DFT results

| Compound | Case | Theory | Remark | Thermochemical reaction threshold ΔE(0 K) [eV] |
|---|---|---|---|---|
| the gas-phase dissociative ionization e⁻ + ZnH(NiPr2) → ZnH + NiPr2⁺ (rearranged) + 2 e⁻ | - | PBE0-D3(BJ)//ωB97X-D3(BJ) | not checked against measurements | 8.10 |
| gas-phase dissociative ionization e⁻ + CuCp(NCMe) → Cu(NCMe)⁺ + Cp + 2 e⁻ | NCMe: acetonitrile | r²SCAN-D4//ωB97X-D3(BJ) | not checked against measurements | 9.31 |
| gas-phase ion-pair dissociation e⁻ + IrOF → IrO⁺ + F⁻ + e⁻ | - | r²SCAN-D4//ωB97X-D3(BJ) | not checked against measurements | 11.29 |
| gas-phase ion-pair formation e⁻ + AlCl(SMe) → AlCl⁺ + SMe⁻ + e⁻ | - | PBE0-D3(BJ)//ωB97X-D3(BJ) | not checked against measurements | 9.33 |
| electron-induced dipolar dissociation of gaseous Y(SH)3 into Y(SH)2⁺ and SH⁻ | - | CCSD(T)//ωB97X-D3(BJ) | not checked against measurements | 8.12 |
| the gas-phase ion-pair formation e⁻ + AgCl(PMe3) → AgCl⁻ + PMe3⁺ + e⁻ | - | B2GP-PLYP-D3(BJ)//ωB97X-D3(BJ) | not checked against measurements | 8.16 |
| gas-phase dissociative ionization e⁻ + AsH(tBu) → As(tBu) + H⁺ + 2 e⁻ | - | ωB97M-V//ωB97X-D3(BJ) | not checked against measurements | 16.38 |
| the gas-phase ion-pair formation e⁻ + MgCl(OH) → MgCl⁺ + OH⁻ + e⁻ | - | PBE0-D3(BJ)//ωB97X-D3(BJ) | not checked against measurements | 10.62 |
| gas-phase ion-pair formation e⁻ + ZnEt2(SMe2) → ZnEt(SMe2)⁺ + C2H5⁻ + e⁻ | - | B2GP-PLYP-D3(BJ)//ωB97X-D3(BJ) | not checked against measurements | 8.07 |
| gas-phase negative-ion formation process TeH + e⁻ → H⁻ + Te | - | B2GP-PLYP-D3(BJ)//ωB97X-D3(BJ) | not checked against measurements | 2.13 |
| gas-phase ion-pair production with cation rearrangement (e⁻ + SiF3(OSiH3) → SiF3⁻ + SiH3O⁺ + e⁻) | - | r²SCAN-D4//ωB97X-D3(BJ) | not checked against measurements | 10.09 |
| gas-phase dissociative ionization e⁻ + InH2(SMe) → InH(SMe) + H⁺ + 2 e⁻ | - | PBE0-D3(BJ)//ωB97X-D3(BJ) | not checked against measurements | 16.48 |
| gas-phase dissociative electron attachment e⁻ + InBr3(NHMe2) → InBr2(NHMe2)⁻ + Br | - | r²SCAN-D4//ωB97X-D3(BJ) | not checked against measurements | 0.85 |
| Rh(PF3)⁺ formation from gas-phase RhH(PF3) (e⁻ + RhH(PF3) → Rh(PF3)⁺ + H + 2e⁻) | - | PBE0-D3(BJ)//ωB97X-D3(BJ) | not checked against measurements | 10.38 |
| TaCl3I + Cl⁺ + 2e⁻ channel in the electron ionization of gas-phase TaCl4I | - | r²SCAN-D4//ωB97X-D3(BJ) | not checked against measurements | 16.74 |
| the gas-phase ion-pair formation e⁻ + dmp → (CH3)2NCH2CH2⁺ (rearranged) + CH2⁻ + e⁻ | parent molecule: 3-dimethylaminopropyl radical | PBE0-D3(BJ)//ωB97X-D3(BJ) | not checked against measurements | 8.34 |
| the gas-phase dissociative electron attachment e⁻ + AsO2H → As(O)H⁻ + O | - | B2GP-PLYP-D3(BJ)//ωB97X-D3(BJ) | not checked against measurements | 2.32 |
| gas-phase ion-pair formation e⁻ + GaF3(py) → GaF2(py)⁺ + F⁻ + e⁻ | py: pyridine | B2GP-PLYP-D3(BJ)//ωB97X-D3(BJ) | not checked against measurements | 8.68 |
| the gas-phase dissociative electron attachment e⁻ + SiCl2BrI → SiCl2Br + I⁻ | - | CCSD(T)//ωB97X-D3(BJ) | not checked against measurements | 0.07 |
| gas-phase ion-pair formation e⁻ + CH3CHFCH3 → iPr⁺ + F⁻ + e⁻ | parent molecule: 2-fluoropropane | PBE0-D3(BJ)//ωB97X-D3(BJ) | not checked against measurements | 8.89 |
| gas-phase electron-impact dissociative ionization e + Hf(SH)4 → Hf(SH)3⁺ + SH + 2e | - | r²SCAN-D4//ωB97X-D3(BJ) | not checked against measurements | 11.04 |
| the gas-phase ion-pair formation e⁻ + BBr3 → BBr2⁺ + Br⁻ + e⁻ | - | r²SCAN-D4//ωB97X-D3(BJ) | not checked against measurements | 8.04 |
| e + SbCl → Sb+ + Cl- + e (ion-pair production, gas phase) | - | ωB97M-V//ωB97X-D3(BJ) | not checked against measurements; an atom's spin-orbit lowering may be too small | 8.15 |
| the gas-phase ion-pair formation e⁻ + Ag(PF3) → Ag⁺ + PF3⁻ + e⁻ | - | r²SCAN-D4//ωB97X-D3(BJ) | not checked against measurements | 8.21 |